amorphous HfO2 with 6.7 OH/nm², Hf(NO3)4 adsorbed on a full inhibitor layer of (dimethylamino)trimethylsilane (bound by SiMe3(NMe2) + H* → SiC3H9* + C2H7N; 2.5 per nm²), less one molecule per cell,, in-plane cell area 1.19 nm² | transition-state theory on rev-vdW-DF2//r2SCAN+rVV10 (remark: not checked against measurements; one patch of a glass that a learned potential made; with estimated vibrations) | k_B T² d ln k_des/dT for molecular desorption at 250 °C 1.58 eV | log10 of the first-order rate constant for molecular desorption in s⁻¹ at 150 °C 2.7 | log10 of the first-order rate constant for molecular desorption in s⁻¹ at 250 °C 6.3 | log10 of the first-order rate constant for molecular desorption in s⁻¹ at 350 °C 8.7